When the (11-20) surface of Hg2ZnSTe2 in P3m1 (6.5 Å film) is calculated with PBEsol, the ionization potential is 5.3 eV.
We ran HISS on an atomically thin sheet of magnesium lead bromide MgPbBr4 in P2/m (1 layer) and found that its ionization potential is 7.6 eV.
We ran r²SCAN on the (001) face of InBr2 (indium(II) bromide) in Pnna (5.2 Å film) and found that its ionization potential is 6.7 eV.
When the (100) face of cesium rubidium bismuth sulfide CsRbBi2S4 in C2 (11.8 Å film) is calculated with r²SCAN, the ionization potential is 5.1 eV.
We ran r²SCAN on the (11-20) wurtzite cadmium monoxide surface (9.1 Å film) and found that its ionization potential is 6.1 eV.
When the (001) surface of wolframite InTaO4 in P2/c (10.3 Å film) is calculated with LDA, the ionization potential is 7.1 eV.
We ran TASK on a neutral vacant Mo site in a sheet of HfMo2O8 (hafnium molybdate) (33-atom cell) (remark: doubtful) and found that its ionization potential is 8.2 eV.
We ran r²SCAN+rVV10 on an atomically thin sheet of Cu2TeBr6 in R-3 (2 layers) and found that its ionization potential is 6.0 eV.
When the (010) MgCd3SSe3 surface in Cm (6.4 Å film) is calculated with TASK, the ionization potential is 6.2 eV.
We ran BEEF-vdW on the (010) InAl2B2As5 surface in Cm (3.8 Å film) and found that its ionization potential is 5.6 eV.
Experiment gives InAs (F-43m) an ionisation energy of 5.3 eV (photoemission threshold). When the (001) surface of InAs in P42/mnm (6.5 Å film) is calculated with HSEsol, the ionization potential is 5.3 eV.
We ran HSE12 on the (010) LiC2HO2 surface in P-1 (9.4 Å film) and found that its ionization potential is 7.6 eV.
We ran HSE12s on the (100) Sr2MnO3F surface in P4/nmm (3.8 Å film) (remark: not the ground state) and found that its ionization potential is 5.3 eV.
When the (11-20) ScSH surface in P-6m2 (6.9 Å film) is calculated with WC, the ionization potential is 5.2 eV.
When the (010) face of cesium lead zinc sulfide Cs2PbZn2S4 in C2/m (8.1 Å film) is calculated with HSE03+SOC, the ionization potential is 4.5 eV.
We ran HSEsol on an atomically thin sheet of InSbSTe2 in Pm (1 layer) (remark: doubtful) and found that its ionization potential is 5.8 eV.
We ran PBEsol on an atomically thin sheet of Pt2S3Se and found that its ionization potential is 6.1 eV.
When the (11-20) surface of BeZn2SeTe2 in P3m1 (4.1 Å film) is calculated with LDA, the ionization potential is 5.9 eV.
We ran PBEsol+SOC on the (110) face of lithium uranium oxide Li4UO5 in I4/m (14.2 Å film) and found that its ionization potential is 5.2 eV.
When the (010) face of rubidium lithium oxide RbLiO in Pnma (8.7 Å film) is calculated with HSE06, the ionization potential is 3.4 eV.
When the (100) surface of Sn5SSe4 in I4/mmm (8.4 Å film) is calculated with HISS, the ionization potential is 5.1 eV.
When the (001) face of sodium titanium oxide Na2TiO3 in C2/c (7.5 Å film) is calculated with HSE12s, the ionization potential is 6.3 eV.
We ran v2-sregTM on the (110) Na5Cl4Br surface in C2/m (15.1 Å film) and found that its ionization potential is 6.5 eV.
When the (11-20) SrCaNF surface in R3m (7.2 Å film) is calculated with HSE06, the ionization potential is 2.9 eV.
We ran r²SCAN on the (10-10) face of copper iron aluminum oxide Cu2FeAlO4 in P-3m1 (7.3 Å film) and found that its ionization potential is 4.9 eV.
We ran r²SCAN+D3(BJ)-ATM on a sheet of ZrPtSSe3 in Pm (2 layers) (remark: doubtful) and found that its ionization potential is 5.5 eV.
We ran optB88-vdW on the (11-20) Y2SSeH2 surface in P-3m1 (3.8 Å film) and found that its ionization potential is 6.0 eV.
We ran PBEsol+D3(BJ) on the (11-20) face of rubidium sodium mercury bromide RbNaHg2Br6 in R-3 (10.7 Å film) and found that its ionization potential is 6.6 eV.
When the (110) Cs2ThH2S4 surface in P-1 (6.5 Å film) is calculated with HSE06, the ionization potential is 5.3 eV.
We ran PBEsol on the (100) surface of SrRuSb2 in P4/nmm (4.4 Å film) and found that its ionization potential is 4.1 eV.
When an atomically thin sheet of Ga2TeSe in P63mc (1 layer) is calculated with HLE16 (remark: doubtful), the ionization potential is 7.2 eV.
We ran rVV10 on an atomically thin sheet of molybdenum rhenium sulfide MoReS4 in Pm (2 layers) and found that its ionization potential is 4.8 eV.